With r2SCAN meta-GGA, we obtain for the Sr-Pd-Al compound SrPdAl2 [Cmcm] (element: H) an average binding energy of interstitial H of 0.53 eV/atom, a volume increase of the H-filled structure relative to the unfilled host of 3.7 %, a hydrogen atoms accommodated per host formula unit of 2, an energy of the H-filled structure relative to competing phases of 46 meV per atom and an abs(ΔV)/number of H atoms inserted of 1.7 Å^3.
Calculations on LaPdAl2 [Cmcm] (element: H) with r2SCAN meta-GGA yield an average binding energy of interstitial H of 0.72 eV/atom, a volume increase of the H-filled structure relative to the unfilled host of 3.1 %, an energy of the H-filled structure relative to competing phases of -18 meV per atom, an abs(ΔV)/number of H atoms inserted of 1.3 Å^3 and a mean binding energy of the H atoms taken up on filling of 0.72 eV.
Calculations on RhAcN [P42/mmc] (element: H) with r2SCAN meta-GGA yield an average binding energy of interstitial H of 0.34 eV/atom, a volume increase of the H-filled structure relative to the unfilled host of 1.0 %, a hydrogen atoms accommodated per host formula unit of 0.5, an energy of the H-filled structure relative to competing phases of -66 meV per atom and an average volume change per H atom added of 1.2 Å^3.
With r2SCAN meta-GGA, we obtain for the Er-Rh-Cd compound ErRh2Cd [Fm-3m] (element: H) (remark: 4f levels left out) an average binding energy of interstitial H of 0.34 eV/atom, a volume increase of the H-filled structure relative to the unfilled host of 5.1 %, a hydrogen atoms accommodated per host formula unit of 1, an energy of the H-filled structure relative to competing phases of 29 meV per atom and an average volume change per H atom added of 3.5 Å^3.
Calculations on the Ca-Ag-In compound Ca2Ag2In [P4/mbm] (element: H) with r2SCAN meta-GGA yield an average binding energy of interstitial H of 0.20 eV/atom, a volume increase of the H-filled structure relative to the unfilled host of 1.6 %, a hydrogen atoms accommodated per host formula unit of 2, an energy of the H-filled structure relative to competing phases of 158 meV per atom and an abs(ΔV)/number of H atoms inserted of 1.0 Å^3.
Calculations on the Lu-Ni-In compound LuNi4In [F-43m] (element: H) with r2SCAN meta-GGA yield an average binding energy of interstitial H of 0.16 eV/atom, a volume increase of the H-filled structure relative to the unfilled host of 5.4 %, a hydrogen atoms accommodated per host formula unit of 1, an energy of the H-filled structure relative to competing phases of 17 meV per atom and an abs(ΔV)/number of H atoms inserted of 4.5 Å^3.
Calculations on MgNi4In [F-43m] (element: H) with r2SCAN meta-GGA yield an average binding energy of interstitial H of 0.12 eV/atom, a volume increase of the H-filled structure relative to the unfilled host of 6.4 %, a hydrogen atoms accommodated per host formula unit of 1, an energy of the H-filled structure relative to competing phases of 42 meV per atom and an average volume change per H atom added of 5.1 Å^3.
Calculations on Ag2Mn3O8 (silver manganese oxide) [C2/m] (element: H) with r2SCAN+U yield an average binding energy of interstitial H of 1.73 eV/atom, a volume increase of the H-filled structure relative to the unfilled host of 17.7 % and a hydrogen atoms accommodated per host formula unit of 2.